First-principles data

PBEsol+SOC predicts that a (110)-cut slab of CaLaS2 (~12 Å thick ({100} of the parent cubic lattice), outermost Ca replaced by Sr) has an electronic density of states near the Fermi level (within about 0.2 eV) of 0.356 states/eV per atom.
r2SCAN gives Y2CoZn (110) (space group No. 225) (12.0 Å thin film) an E_surf of 1.20 J/m^2.
PET-OMat-S (machine-learned potential) gives Rb2AuBi (space group No. 63) an E_form of -0.42 eV atom⁻¹.
SevenNet-l3i5 (machine-learned potential) predicts that CsGaCl3 (space group No. 2) has an E_form of -1.56 eV atom⁻¹.
HSE06 gives BaMg2AgZn (space group No. 107) an electronic density of states near the Fermi level (within about 0.4 eV) of 0.575 states/eV per atom.
GFN1-xTB (tight binding) gives a neutral Se vacancy (V(Se)) (site 3 of 4) in TiZr2TaSe8 (space group No. 12) (24-atom supercell) (remark: doubtful: it relaxed to a cell whose proportions differ from the given one's by over 8%) an electronic density of states near the Fermi level (within about 0.4 eV) of 0.946 states/eV per atom.
r2SCAN predicts that Li substituting for Cd (site 1 of 5) in Cd5ZnS6 (space group Pm) (1 in 20) has an a-axis length of 7.102 angstrom, a cell length b of 4.063 angstrom, a lattice parameter c of 10.02 angstrom, a mean distance between the dopant and its 4 nearest neighbours of 2.469 angstrom and a change in average atomic volume of -0.925 %.
PBEsol gives a neutral Na vacancy (site 2 of 3) in Na3LuCl6 (space group R3) (30-atom cell, from the pure elements) an energy of formation of 4.97 eV.
PBEsol predicts that Zr4Fe2Pt2SbAs3 (space group No. 5) has an electron effective mass of 0.52 mₑ.
r2SCAN gives Se substituting for Te in stannite Cu2ZnSiTe4 (space group I-42m) (1 in 16) an a-axis length of 5.956 angstrom, a lattice parameter c of 11.83 angstrom, a mean distance between the dopant and its 4 nearest neighbours of 2.444 angstrom and a change in average atomic volume of -1.331 %.
r2SCAN+rVV10 gives a two-dimensional crystal of CdCl2-type CoCl2 (3-layer) a mean nearest-neighbour distance of 2.426 angstrom, a z_max − z_min of the atomic positions of 14.14 angstrom and an average spacing between adjacent layers of 5.742 angstrom.
LDA predicts that As substituting for Ge (next to 4 Ni, 4 Pd and 1 Ti) in TiPdNi2Ge2 (space group P4mm) (1 in 8) has an electronic density of states near the Fermi level (within about 0.4 eV) of 0.924 states/eV per atom, a total magnetic moment per cell of 0.004 μB and a highest spin moment of any atom of 0.000 μB.
HSE06 gives a Sn-for-Sb substitution (Sn(Sb)) (site 1 of 2) in SiSb4Te7 (space group No. 164) (on 1 of 12 sublattice sites) a calculated largest gap near E_F of 0.276 eV and a calculated E_LUMO − E_HOMO of 0.000 eV.
r2SCAN gives a neutral V-on-Pt antisite (site 2 of 3) in VPt5Ni6 (space group Immm) (36-atom cell) an electronic density of states near the Fermi level (within about 0.4 eV) of 1.188 states/eV per atom.
AM05 predicts that CaPd3Au2 (0001) (space group No. 166) (14.0 Å thin film) has an E_vac − E_F of 3.32 eV.
PBEsol predicts that V4AuAsN2 (11-20) (space group No. 187) (7.5 Å thin film) has an electronic density of states near the Fermi level (within about 0.2 eV) of 0.825 states/eV per atom.
PBEsol predicts that a Mn-for-Fe substitution (Mn(Fe)) (next to 3 Fe and 5 Si) in Fe11Si5 (space group No. 221) (on 1 of 22 sublattice sites) has a ΔE_sub of 0.11 eV.
Stillinger-Weber (force field) predicts that Cd4HgTeSSe3 (space group No. 6) has an average volume per atom of 28.3 Å3/atom.
r2SCAN predicts that a neutral interstitial O atom (O(i)) in Sr2CaPbTe4 (space group No. 10) (32-atom simulation cell, with respect to the elemental phases) has an energy of formation of -1.49 eV.
LDA gives a neutral N vacancy (V(N)) (site 5 of 5) in Ti5NbCN5 (space group No. 156) (48-atom simulation cell, with respect to the elemental phases) (remark: doubtful: it includes the strain energy of another functional's geometry) an energy of formation of 3.40 eV.
MACE-MPA-0 (machine-learned potential) predicts that a neutral Ag vacancy (V(Ag)) in Pd2AgSn (space group No. 123) (32-atom simulation cell, with respect to the elemental phases) has an energy of formation of 0.54 eV.
r2SCAN predicts that Fr2MgS2 (space group No. 72) has a calculated largest gap near E_F of 2.758 eV and a calculated E_LUMO − E_HOMO of 2.758 eV.
r2SCAN predicts that Co2Ag2Cu (11-20) (space group No. 160) (6.6 Å thin film) has a calculated energy gap of 0.00 eV.
rev-vdW-DF2 gives SrZnGa2 (001) (space group No. 63) (10.1 Å thin film) (remark: doubtful: it includes the strain energy of another functional's geometry) an E_surf of 0.96 J/m^2.
HSE06+D3 predicts that HfSnSe4 (space group No. 11) has an a-axis length of 9.103 angstrom, a cell length b of 3.769 angstrom, a lattice parameter c of 9.208 angstrom, a calculated density of 6.448 g/cm3, a mean nearest-neighbour distance of 2.657 angstrom and a β angle of the conventional unit cell of 91.74 degrees.
HISS gives BaAu2GaAl (100) (space group No. 129) (6.9 Å thin film) (remark: doubtful) an electronic density of states near the Fermi level (within about 0.2 eV) of 0.474 states/eV per atom.
vdW-DF3-opt2 gives α-Rb2Te (010) (space group No. 62) (11.0 Å thin film) an IP of 3.44 eV. In the lab, Rb2Te (phase not stated) shows an ionisation energy of 3.7 eV (photoemission threshold).
PBEsol predicts that Fe6PtPdNi2 (110) (space group No. 99) (5.6 Å thin film) has an electronic density of states near the Fermi level (within about 0.2 eV) of 0.881 states/eV per atom and a highest spin moment of any atom of 3.053 μB.
PBEsol predicts that CuAu5 (space group P2/m) has a calculated density of 18.01 g/cm3 and an average distance d_avg from Cu to the 12 nearest atoms of 2.811 angstrom.
PBEsol gives a (0001) film of Ti6Bi2N (about 14 Å thick (on the ordered crystal's own axes), with Sb for the outermost Bi) a total magnetic moment per atom of 0.10 μB/atom.
r2SCAN gives a N-for-C substitution (N(C)) (next to 3 Si and 1 Ta) in TaTi2SiC4 (space group No. 156) (on 1 of 16 sublattice sites) an a-axis length of 3.263 angstrom, a lattice parameter c of 10.96 angstrom, a mean distance between the dopant and its 4 nearest neighbours of 2.046 angstrom and a change in average atomic volume of -0.519 %.
PBEsol gives VIr3In2 (110) (space group No. 123) (6.2 Å thin film) an E_vac − E_F of 4.64 eV.